Relaxed structures from a DFT study of Cu on Al's site at the Al core of the 30° Shockley partial in AlAs (F-43m)

They can include metastable forms and reference structures, such as a clean host or a free molecule. Learned potentials proposed many of the starting structures, and made any amorphous part.

The defect in the dipole's cell (Al287As288Cu), relaxed in r2SCAN:
576
Lattice="21.4726 -19.6914 0.9582 20.3661 19.6914 -0.876 0 0 16.0645" pbc="T T T"
As 12.513 9.425 -0.379
Al 28.768 10.234 -0.309
Al 14.847 10.253 -0.256
As 17.216 6.143 -0.204
As 24.187 6.132 -0.168
Al 19.539 6.957 -0.17
Al 26.494 6.953 -0.226
As 19.51 9.412 -0.188
As 26.464 9.407 -0.231
Al 21.828 10.227 -0.182
As 14.862 12.707 -0.236
As 21.831 12.684 -0.15
Al 17.188 13.521 -0.159
Al 24.142 13.5 -0.179
As 21.947 2.854 -0.085
Al 17.286 3.691 -0.135
Al 24.254 3.676 -0.11
As 17.252 15.978 -0.073
As 24.169 15.958 -0.105
Al 15.239 0.42 0.041
Al 22.081 0.399 0.043
Al 19.58 16.797 -0.049
As 12.994 -0.458 0.127
Al 26.923 -2.883 0.232
As 31.742 -3.586 0.34
Al 13.015 -2.921 0.28
Al 10.743 -6.305 0.464
Al 31.661 -6.031 0.459
As 10.779 -3.894 0.469
As 8.402 -7.016 0.594
Al 6.099 -2.9 0.708
Cu 34.034 -2.931 0.78
As 6.146 -0.427 0.847
Al 3.904 0.443 0.952
As 34.324 -0.536 1.141
As 41.261 -0.427 1.063
Al 38.952 0.394 1.122
As 4.234 2.886 1.202
Al 6.594 3.688 1.269
Al 34.603 3.781 1.439
As 6.654 6.148 1.371
Al 32.342 0.66 1.534
As 34.594 6.222 1.499
As 32.275 3.053 1.647
Al 9.001 6.942 1.552
Al 11.349 10.291 1.602
As 11.44 2.821 1.663
As 13.707 6.142 1.708
Al 29.956 7.004 1.667
As 29.942 9.449 1.683
As 9.595 -0.612 1.754
Al 13.763 3.686 1.784
Al 27.705 3.699 1.824
As 20.706 6.134 1.845
As 27.661 6.153 1.78
Al 16.038 6.962 1.789
Al 23.02 6.951 1.837
As 16.019 9.417 1.762
As 22.991 9.407 1.822
Al 18.344 10.236 1.818
Al 25.302 10.222 1.784
As 18.359 12.693 1.847
As 25.297 12.676 1.812
As 18.459 2.861 1.895
As 25.418 2.855 1.905
Al 20.775 3.679 1.909
Al 20.679 13.51 1.868
As 20.736 15.97 1.948
Al 23.052 16.802 1.929
As 30.236 -0.403 2.041
Al 25.585 0.4 2.029
As 16.308 -0.413 2.103
As 23.276 -0.422 2.055
Al 11.785 0.408 2.053
Al 18.612 0.41 2.058
As 18.759 -16.824 2.197
Al 21.073 -15.989 2.162
As 21.144 -13.526 2.242
As 21.085 -3.689 2.184
Al 16.44 -2.869 2.211
Al 23.404 -2.879 2.189
Al 16.543 -12.676 2.298
Al 23.468 -12.706 2.252
As 16.535 -10.224 2.328
As 23.494 -10.244 2.281
Al 18.851 -9.415 2.283
Al 25.824 -9.427 2.323
As 18.826 -6.958 2.267
As 25.82 -6.964 2.298
Al 14.182 -6.162 2.349
Al 21.144 -6.147 2.251
As 14.14 -3.704 2.307
As 28.121 -3.672 2.281
Al 30.491 -2.893 2.262
Al 28.155 -6.142 2.357
Al 9.563 -3.012 2.394
As 30.499 -10.274 2.465
Al 11.895 -9.446 2.462
As 11.88 -6.999 2.495
As 32.845 -6.929 2.494
Al 7.237 -6.204 2.611
Al 35.186 -6.093 2.723
As 7.254 -3.754 2.665
As 35.211 -3.663 2.741
Al 7.496 0.417 2.734
Al 37.528 -2.922 2.909
As 2.836 -0.424 2.97
Al 0.541 0.415 3.023
As 37.748 -0.433 3.102
Al 35.467 0.467 3.091
As 7.818 2.826 3.262
As 35.677 2.913 3.435
Al 33.443 7.001 3.533
Al 10.188 3.596 3.604
As 10.182 6.078 3.589
As 12.513 9.421 3.634
Al 31.093 3.794 3.674
As 31.118 6.227 3.669
Al 12.512 6.949 3.692
Al 28.776 10.249 3.7
As 14.944 2.858 3.833
As 28.847 2.888 3.848
As 17.212 6.133 3.812
As 24.189 6.137 3.844
Al 19.536 6.952 3.847
Al 26.494 6.965 3.79
As 19.514 9.409 3.827
As 26.47 9.419 3.783
Al 14.849 10.24 3.762
Al 21.833 10.228 3.835
As 14.867 12.697 3.775
Al 24.159 13.51 3.836
As 21.948 2.856 3.926
Al 17.277 3.678 3.884
Al 24.251 3.681 3.903
As 21.845 12.689 3.864
Al 17.194 13.513 3.858
As 17.266 15.975 3.945
As 24.217 15.975 3.908
Al 22.099 0.402 4.044
Al 29.02 0.443 4.006
Al 19.586 16.797 3.971
As 19.8 -0.42 4.059
As 26.739 -0.425 4.069
Al 15.085 0.412 4.078
As 22.221 -16.814 4.164
Al 17.627 -15.976 4.219
Al 24.55 -15.984 4.175
As 17.609 -3.695 4.214
As 24.582 -3.693 4.221
Al 19.917 -2.875 4.183
As 12.748 -0.426 4.19
As 17.674 -13.514 4.295
As 24.626 -13.524 4.263
Al 19.992 -12.697 4.258
Al 26.96 -12.708 4.327
As 20.005 -10.237 4.289
As 26.995 -10.244 4.345
Al 15.377 -9.425 4.349
Al 22.327 -9.423 4.285
As 15.354 -6.973 4.341
As 22.311 -6.963 4.267
Al 17.664 -6.151 4.277
Al 24.638 -6.154 4.291
Al 12.957 -2.879 4.3
Al 26.912 -2.887 4.251
As 13.068 -10.251 4.439
Al 29.333 -9.426 4.447
As 29.344 -6.951 4.396
As 31.703 -3.612 4.385
Al 10.688 -6.144 4.487
Al 31.684 -6.1 4.476
As 10.645 -3.655 4.499
As 8.394 -6.991 4.607
Al 6.171 -2.898 4.719
Al 34.1 -2.926 4.758
As 6.433 -0.432 4.814
Al 4.088 0.412 4.938
As 34.32 -0.427 5.128
As 41.192 -0.424 5.079
Al 38.891 0.412 5.126
As 4.265 2.869 5.208
Al 6.613 3.678 5.268
As 6.663 6.141 5.375
Al 34.599 3.777 5.477
As 34.588 6.216 5.533
Al 9.005 6.938 5.561
Al 11.352 10.267 5.621
Al 32.269 0.648 5.667
As 11.397 2.791 5.704
As 32.27 3.037 5.68
As 13.695 6.122 5.727
Al 29.946 7.014 5.688
As 29.937 9.456 5.693
Al 13.741 3.659 5.81
As 27.653 6.157 5.795
Al 16.032 6.945 5.807
As 16.02 9.403 5.777
As 22.991 9.403 5.839
Al 18.347 10.226 5.832
Al 25.302 10.217 5.802
As 25.294 12.67 5.833
As 18.465 2.859 5.908
As 25.401 2.857 5.921
Al 20.78 3.677 5.925
Al 27.686 3.705 5.857
As 20.709 6.132 5.86
Al 23.023 6.948 5.853
As 18.367 12.685 5.859
Al 20.687 13.508 5.879
Al 23.064 16.807 5.932
Al 18.627 0.408 6.042
Al 25.54 0.402 6.05
As 20.75 15.969 5.956
As 16.328 -0.421 6.056
As 23.243 -0.427 6.072
As 30.176 -0.424 6.067
As 18.745 -16.817 6.216
Al 21.065 -15.986 6.179
As 21.077 -3.693 6.206
Al 16.439 -2.875 6.209
Al 23.395 -2.882 6.209
As 21.138 -13.525 6.259
Al 16.539 -12.682 6.32
Al 23.462 -12.701 6.269
As 23.491 -10.241 6.297
Al 18.848 -9.418 6.303
Al 25.822 -9.429 6.343
As 18.821 -6.962 6.289
As 25.818 -6.966 6.315
Al 14.185 -6.168 6.348
Al 21.14 -6.151 6.27
As 14.141 -3.712 6.284
As 28.115 -3.683 6.299
Al 30.464 -2.891 6.347
Al 11.658 0.394 6.273
As 16.531 -10.228 6.352
Al 11.893 -9.451 6.446
As 11.882 -7.006 6.441
Al 28.153 -6.153 6.384
As 30.499 -10.277 6.48
As 32.841 -6.947 6.529
Al 7.234 -6.216 6.639
Al 9.536 -3.009 6.632
Al 35.187 -6.152 6.733
As 7.233 -3.771 6.719
As 35.219 -3.68 6.839
Al 37.577 -2.897 6.916
As 2.859 -0.415 6.911
Al 0.556 0.417 6.986
Al 7.366 0.442 6.956
As 37.731 -0.424 7.132
Al 35.438 0.437 7.241
As 9.54 -0.603 7.255
As 7.78 2.86 7.3
As 35.661 2.893 7.467
Al 10.166 3.613 7.634
As 10.174 6.09 7.608
Al 33.427 7.018 7.562
Al 31.087 3.794 7.72
As 31.106 6.232 7.679
Al 12.51 6.946 7.71
As 12.514 9.418 7.655
Al 28.767 10.234 7.719
As 14.968 2.859 7.846
As 17.22 6.136 7.827
Al 26.491 6.954 7.816
As 19.515 9.407 7.843
As 26.463 9.407 7.802
Al 14.852 10.233 7.771
As 14.875 12.696 7.789
As 21.944 2.853 7.948
As 28.837 2.885 7.859
Al 17.289 3.685 7.897
Al 24.25 3.675 7.932
As 24.185 6.131 7.864
Al 19.542 6.952 7.863
Al 21.833 10.224 7.851
As 21.836 12.681 7.881
Al 17.209 13.508 7.868
Al 24.147 13.499 7.853
As 24.175 15.957 7.926
Al 28.963 0.436 8.031
As 17.273 15.971 7.954
Al 19.604 16.801 7.979
As 19.765 -0.417 8.083
As 26.69 -0.428 8.068
Al 15.241 0.418 8.073
Al 22.076 0.398 8.07
As 22.227 -16.814 8.17
Al 17.613 -15.986 8.243
Al 24.558 -15.987 8.178
As 17.589 -3.689 8.232
As 24.579 -3.698 8.234
Al 19.9 -2.872 8.199
As 12.995 -0.459 8.159
As 17.669 -13.524 8.315
As 24.628 -13.527 8.27
Al 19.986 -12.704 8.276
Al 26.965 -12.72 8.337
As 20.003 -10.244 8.305
Al 22.325 -9.428 8.303
As 22.309 -6.969 8.284
Al 24.634 -6.158 8.309
Al 17.652 -6.146 8.295
Al 13.016 -2.921 8.312
Al 26.905 -2.883 8.276
As 26.996 -10.253 8.36
Al 15.365 -9.419 8.368
As 15.338 -6.963 8.36
As 29.341 -6.959 8.419
As 31.692 -3.617 8.429
As 13.047 -10.222 8.458
Al 29.333 -9.435 8.467
Al 10.743 -6.305 8.495
Al 31.678 -6.106 8.513
As 10.779 -3.895 8.501
As 8.402 -7.016 8.623
Al 6.103 -2.9 8.74
Al 34.055 -2.835 8.846
As 6.147 -0.427 8.877
Al 3.905 0.443 8.981
As 41.255 -0.422 9.077
Al 38.948 0.406 9.136
As 34.188 -0.372 9.207
As 4.235 2.886 9.233
Al 6.595 3.687 9.301
As 6.654 6.146 9.403
Al 34.545 3.756 9.508
As 34.584 6.203 9.542
Al 9.001 6.937 9.586
Al 11.351 10.265 9.644
As 11.441 2.82 9.696
As 32.236 3.018 9.682
As 13.707 6.138 9.741
Al 29.947 7.018 9.708
As 29.937 9.46 9.713
As 9.595 -0.612 9.787
Al 13.764 3.682 9.817
As 27.659 6.147 9.816
Al 16.041 6.953 9.819
As 16.025 9.408 9.789
Al 18.349 10.229 9.848
Al 25.304 10.221 9.819
As 25.298 12.676 9.846
As 18.461 2.86 9.93
As 25.416 2.855 9.944
Al 20.777 3.677 9.946
Al 27.712 3.688 9.894
As 20.708 6.132 9.88
Al 23.023 6.949 9.873
As 22.992 9.405 9.857
As 18.367 12.687 9.878
Al 20.686 13.508 9.897
As 30.078 -0.445 10.01
As 20.744 15.969 9.978
Al 23.059 16.802 9.96
As 16.311 -0.413 10.137
As 23.249 -0.427 10.089
Al 11.786 0.407 10.086
Al 18.617 0.409 10.094
Al 25.549 0.399 10.078
As 18.754 -16.821 10.228
Al 21.071 -15.99 10.192
As 21.075 -3.694 10.215
Al 16.44 -2.869 10.243
Al 23.392 -2.883 10.222
As 21.141 -13.529 10.274
Al 16.53 -12.687 10.337
Al 23.465 -12.71 10.284
As 23.489 -10.249 10.313
Al 18.845 -9.421 10.316
As 18.82 -6.964 10.299
As 25.81 -6.975 10.331
Al 21.138 -6.151 10.283
As 14.141 -3.703 10.34
As 28.095 -3.699 10.316
As 16.53 -10.232 10.362
Al 25.819 -9.436 10.358
Al 14.181 -6.162 10.382
Al 28.142 -6.159 10.407
Al 9.563 -3.013 10.427
Al 30.427 -2.861 10.377
Al 32.211 0.662 10.35
As 30.497 -10.279 10.502
Al 11.893 -9.443 10.498
As 11.88 -6.997 10.528
As 32.843 -6.95 10.552
Al 7.238 -6.206 10.643
As 7.255 -3.755 10.699
Al 35.191 -6.16 10.751
As 35.235 -3.697 10.828
Al 7.495 0.416 10.766
Al 37.59 -2.9 10.933
As 2.834 -0.424 10.995
Al 0.539 0.416 11.048
As 37.806 -0.436 11.125
Al 35.506 0.37 11.221
As 7.817 2.824 11.295
As 35.665 2.856 11.464
Al 10.187 3.594 11.637
As 10.181 6.075 11.623
Al 33.433 7.004 11.571
Al 31.142 3.822 11.727
As 31.105 6.256 11.702
Al 12.511 6.944 11.727
As 12.513 9.414 11.675
Al 28.776 10.251 11.736
As 17.212 6.134 11.846
Al 26.498 6.962 11.828
As 26.47 9.417 11.818
Al 14.851 10.231 11.785
As 14.872 12.683 11.804
As 14.945 2.858 11.866
As 28.891 2.855 11.88
Al 17.277 3.678 11.919
Al 24.257 3.677 11.946
As 24.192 6.134 11.881
Al 19.536 6.953 11.88
As 19.513 9.41 11.861
Al 21.832 10.229 11.868
As 21.843 12.69 11.898
Al 17.196 13.511 11.885
Al 24.158 13.511 11.87
As 24.215 15.976 11.942
As 21.951 2.856 11.965
As 17.266 15.968 11.978
Al 19.585 16.795 11.997
As 19.803 -0.419 12.099
As 26.699 -0.429 12.107
Al 15.087 0.412 12.111
Al 22.103 0.402 12.091
Al 29.004 0.377 12.061
As 22.22 -16.813 12.193
Al 24.55 -15.985 12.206
As 17.609 -3.694 12.248
As 24.566 -3.702 12.248
Al 19.916 -2.875 12.217
As 12.749 -0.425 12.223
Al 17.602 -15.995 12.253
As 17.669 -13.529 12.327
As 24.626 -13.525 12.294
Al 19.985 -12.706 12.29
As 20 -10.245 12.32
Al 22.322 -9.429 12.318
As 22.304 -6.97 12.299
Al 24.63 -6.16 12.325
Al 17.664 -6.15 12.31
Al 12.958 -2.879 12.333
Al 26.89 -2.884 12.291
Al 26.96 -12.709 12.36
As 26.996 -10.245 12.378
Al 15.377 -9.424 12.382
As 15.355 -6.971 12.373
As 29.348 -6.95 12.434
As 31.71 -3.589 12.433
As 13.069 -10.247 12.471
Al 29.333 -9.425 12.487
Al 10.688 -6.142 12.52
Al 31.684 -6.079 12.534
As 10.645 -3.653 12.532
As 8.394 -6.989 12.641
Al 6.17 -2.899 12.753
As 6.428 -0.433 12.846
Al 34.123 -2.899 12.891
Al 4.082 0.411 12.971
Al 32.299 0.644 12.955
As 41.213 -0.429 13.109
Al 38.916 0.402 13.18
As 4.262 2.868 13.241
As 34.438 -0.458 13.265
Al 6.611 3.677 13.3
As 6.662 6.139 13.408
Al 34.58 3.763 13.498
As 34.597 6.21 13.555
Al 9.004 6.939 13.594
As 11.396 2.791 13.737
As 32.293 2.992 13.698
Al 29.947 7.023 13.721
As 29.937 9.464 13.731
Al 11.348 10.284 13.656
Al 13.74 3.66 13.843
As 13.694 6.122 13.762
As 27.661 6.147 13.828
Al 16.029 6.952 13.839
As 16.015 9.41 13.811
Al 25.301 10.218 13.834
As 18.465 2.862 13.943
Al 27.719 3.687 13.868
As 20.708 6.134 13.895
Al 23.023 6.949 13.886
As 22.99 9.405 13.872
Al 18.341 10.232 13.865
As 18.358 12.69 13.896
As 25.292 12.671 13.867
Al 20.678 13.51 13.912
As 25.422 2.855 13.958
Al 20.78 3.679 13.959
As 20.739 15.971 13.991
Al 23.055 16.807 13.966
As 16.329 -0.419 14.09
As 23.258 -0.424 14.122
As 30.298 -0.388 14.051
Al 18.627 0.41 14.079
Al 25.563 0.398 14.104
As 18.748 -16.821 14.243
Al 21.064 -15.988 14.21
As 21.08 -3.692 14.24
Al 16.441 -2.874 14.243
Al 23.398 -2.881 14.243
As 21.139 -13.526 14.29
Al 23.462 -12.702 14.301
As 23.49 -10.242 14.328
Al 18.85 -9.417 14.335
As 18.823 -6.96 14.322
As 25.816 -6.966 14.344
Al 21.141 -6.149 14.303
As 14.142 -3.71 14.317
As 28.111 -3.676 14.31
Al 11.657 0.394 14.305
Al 16.539 -12.681 14.35
As 16.535 -10.227 14.383
Al 25.82 -9.427 14.375
Al 14.186 -6.166 14.381
Al 28.15 -6.14 14.419
Al 30.461 -2.853 14.41
As 30.499 -10.278 14.514
Al 11.894 -9.447 14.477
As 11.883 -7.002 14.473
As 32.845 -6.94 14.567
Al 7.232 -6.217 14.674
Al 9.535 -3.009 14.665
Al 35.195 -6.116 14.757
As 7.231 -3.771 14.753
As 35.199 -3.704 14.91
Al 37.517 -2.924 14.944
As 2.859 -0.416 14.948
Al 0.554 0.413 15.028
Al 7.363 0.441 14.988
As 37.79 -0.448 15.179
As 9.538 -0.603 15.286
Al 35.51 0.424 15.3
As 7.779 2.86 15.332
As 35.688 2.895 15.477
As 10.174 6.091 15.641
Al 33.436 7.023 15.574
Al 10.164 3.615 15.667
Al 31.124 3.789 15.687
As 31.12 6.229 15.707
Al 12.507 6.955 15.742
As 14.967 2.861 15.878
As 28.871 2.886 15.888
Al 29.082 0.437 16.015
As 19.77 -0.415 16.119
As 26.779 -0.419 16.111
As 22.224 -16.816 16.203
Al 24.555 -15.988 16.211
Al 19.905 -2.87 16.233
Al 17.624 -15.98 16.272
As 17.68 -13.517 16.344
As 24.627 -13.528 16.302
Al 19.993 -12.698 16.308
As 20.009 -10.238 16.337
Al 22.33 -9.422 16.335
As 22.315 -6.963 16.316
Al 24.641 -6.151 16.339
Al 17.655 -6.144 16.327
As 17.593 -3.686 16.265
As 24.591 -3.69 16.266
Al 26.963 -12.721 16.37
As 26.993 -10.256 16.391
Al 15.369 -9.415 16.397
As 15.34 -6.96 16.392
As 29.342 -6.962 16.442
As 13.051 -10.218 16.486
Al 29.327 -9.429 16.497
